compound	case	method	remark	result
initially bare monoclinic HfO2(-111), after adsorbing 3.1 HF per nm²	1.31 nm² cell	r2SCAN+rVV10	a rebuilt layer, which a real surface needn't reach	Bader charge state (average net charge) of newly added H attached to 1 O 0.63 e; average H-O distance for added H with 1 bonded O neighbors 0.971 Å
Mo(110)-(2×1)-O (0.5 ML, threefold hollow sites) after adsorption of 10.7 F atoms/nm²	simulation cell with a 1.12 nm² cross-section parallel to the surface	r2SCAN+rVV10	a rebuilt layer, which a real surface needn't reach	Bader charge state (average net charge) of newly added F attached to 3 Mo -0.68 e; average F-Mo distance for added F with 3 bonded Mo neighbors 2.192 Å
rearranged amorphous SiO2 with free OH groups after adsorption of 2.8 HF/nm²	simulation cell with a 1.45 nm² cross-section parallel to the surface	r2SCAN+rVV10	a rebuilt layer, which a real surface needn't reach; one patch of a glass that a learned potential made	Bader charge state (average net charge) of newly added F attached to 1 Si -0.86 e; average F-Si distance for added F with 1 bonded Si neighbors 1.577 Å
rearranged model of amorphous Al2O3 with OH termination in which chlorine replaces 0.9 OH groups per square nanometer	simulation cell with a 1.11 nm² cross-section parallel to the surface	r2SCAN+rVV10	one patch of a glass that a learned potential made	Bader charge state (average net charge) of newly added Cl attached to 1 Al -0.83 e; average Cl-Al distance for added Cl with 1 bonded Al neighbors 2.170 Å
initially clean anatase TiO2(101) after substitution of 5.2 O atoms per nm², each by 2 F	simulation cell with a 1.16 nm² cross-section parallel to the surface	r2SCAN+rVV10	-	Bader charge state (average net charge) of newly added F attached to 2 Ti -0.70 e; average F-Ti distance for added F with 2 bonded Ti neighbors 1.980 Å
initially bare (111)-oriented bixbyite In2O3 after a surface uptake of 10.1 × 10¹⁴ H atoms/cm²	simulation cell with a 1.78 nm² cross-section parallel to the surface	r2SCAN+rVV10	a rebuilt layer, which a real surface needn't reach; electrons probably enter the slab's conduction band, so it's sensitive to the cell and method	Bader charge state (average net charge) of newly added H attached to 1 O 0.58 e; average H-O distance for added H with 1 bonded O neighbors 0.971 Å
copper (110) surface, bare before adsorption, with 1.4 × 10¹⁴ F atoms/cm² adsorbed	simulation cell with a 0.72 nm² cross-section parallel to the surface	r2SCAN+rVV10	-	Bader charge state (average net charge) of newly added F attached to 2 Cu -0.72 e; average F-Cu distance for added F with 2 bonded Cu neighbors 1.929 Å
initially bare MgO(100), after adsorbing 17.0 HF per nm²	1.41 nm² cell	r2SCAN+rVV10	a rebuilt layer, which a real surface needn't reach	Bader charge state (average net charge) of newly added F attached to 3 Mg -0.91 e; average F-Mg distance for added F with 3 bonded Mg neighbors 2.003 Å
initially bare TiN(100), after replacing 2.8 N per nm² by O	0.71 nm² cell	r2SCAN+rVV10	-	Bader charge state (average net charge) of newly added O attached to 5 Ti -1.45 e; average O-Ti distance for added O with 5 bonded Ti neighbors 2.209 Å
ruthenium (0001) surface, bare before adsorption, with 15.9 × 10¹⁴ Cl atoms/cm² adsorbed	simulation cell with a 0.76 nm² cross-section parallel to the surface	r2SCAN+rVV10	a rebuilt layer, which a real surface needn't reach	Bader charge state (average net charge) of newly added Cl attached to 1 Ru -0.37 e; average Cl-Ru distance for added Cl with 1 bonded Ru neighbors 2.258 Å
previously adsorbate-free (110) face of InP loaded with 6.1 HBr per square nanometer	simulation cell with a 1.47 nm² cross-section parallel to the surface	r2SCAN+rVV10	a rebuilt layer, which a real surface needn't reach	Bader charge state (average net charge) of newly added Br attached to 1 In -0.53 e; average Br-In distance for added Br with 1 bonded In neighbors 2.501 Å
2×1-reconstructed Si0.5Ge0.5(100) surface, one H on each dimer atom, after it has adsorbed 3.3 HF per nm²	simulation cell with a 1.23 nm² cross-section parallel to the surface	r2SCAN+rVV10	a rebuilt layer, which a real surface needn't reach; one random arrangement of the alloy	Bader charge state (average net charge) of newly added F attached to 1 Si -0.87 e; average F-Si distance for added F with 1 bonded Si neighbors 1.590 Å
F-exchanged β-Si3N4(0001) (initially 6.0 OH and 6.0 NH per nm², 2.0 OH per nm² replaced by F)	simulation cell with a 1.50 nm² cross-section parallel to the surface	r2SCAN+rVV10	the starting surface has a lower form	Bader charge state (average net charge) of newly added F attached to 1 Si -0.88 e; average F-Si distance for added F with 1 bonded Si neighbors 1.594 Å
O-covered NiAl(110) at a coverage of 4.3 O atoms/nm², starting from the clean surface	simulation cell with a 0.92 nm² cross-section parallel to the surface	r2SCAN+rVV10	-	mean Bader charge (added O bonded to 2 Al and 1 Ni) -1.57 e; mean O-Ni bond length (added O bonded to 2 Al and 1 Ni) 1.920 Å; mean O-Al bond length (added O bonded to 2 Al and 1 Ni) 1.776 Å
hydroxylated m-ZrO2(-111) (4.5 bridging OH nm⁻²) after exchange of 1.5 OH nm⁻² for Br	simulation cell with a 1.33 nm² cross-section parallel to the surface	r2SCAN+rVV10	-	Bader charge state (average net charge) of newly added Br attached to 1 Zr -0.71 e; average Br-Zr distance for added Br with 1 bonded Zr neighbors 2.779 Å
Si(111), with one H on each top Si atom, after adsorbing 1.7 HF per nm²	1.15 nm² cell	r2SCAN+rVV10	a rebuilt layer, which a real surface needn't reach	Bader charge state (average net charge) of newly added H attached to 1 Si -0.66 e; average H-Si distance for added H with 1 bonded Si neighbors 1.471 Å